## LaLuS3 (Pnma), Br on S's site
the study of a defect in HSE06 (with r2SCAN+rVV10's lattice and size correction) results
bromine donor binding energy below the conduction band edge with the HSE06 hybrid functional: 0.27 eV
deepest defect level from the nearest band edge (HSE06): 0.27 eV

## BiMg3Al5Te9 (P1), Br on Te's site
the study of a defect in HSE06 (with r2SCAN+rVV10's lattice and size correction) results
bromine donor binding energy below the conduction band edge with the HSE06 hybrid functional: 0.62 eV
acceptor transition level of the defect above the valence band maximum (HSE06): 1.94 eV
deepest defect level from the nearest band edge (HSE06): 0.62 eV